First-principles data

* COH* dissociation into OH* and C* on Pt(111): RPBE//rev-vdW-DF2 (remark: not checked against measurements) reaction energy relative to isolated adsorbed species, without coadsorbate interactions 1.55 eV
* formation of Ta(NH)Br2* and HBr* from Ta(NH)Br3* and H* on the nitrogen-terminated (10-11) facet of ε-TaN: harmonic transition-state theory on r2SCAN+rVV10//rev-vdW-DF2 (remark: the same calculation in rev-vdW-DF2 missed its lab check on barriers; the path may rise further; only an estimate, as no saddle converged) common logarithm of the rate constant of the forward reaction in s⁻¹ per site, at 200 °C and unit coverages -32.6, common logarithm of the rate constant of the forward reaction in s⁻¹ per site, at 300 °C and unit coverages -24.1, common logarithm of the rate constant of the forward reaction in s⁻¹ per site, at 400 °C and unit coverages -18.1, log10 of the reverse rate constant in s⁻¹ at 300 °C, per site at unit coverages -10.2
* decomposition of surface-bound CHC(CF)O to surface-bound CHC(C)O and fluorine adatom on Cu(111): r2SCAN+rVV10//rev-vdW-DF2 (remark: the same calculation in rev-vdW-DF2 missed its lab check) activation barrier relative to the adsorbed reactant 0.90 eV
* gaseous ZnH(SH), name: hydrido(sulfanyl)zinc: binary-encounter-Bethe (BEB) theory on Hartree-Fock orbitals with an ωB97M-V threshold (remark: not checked against measurements) maximum total EI cross section 7.34 Å², energy of the electron-impact ionisation cross-section maximum 66 eV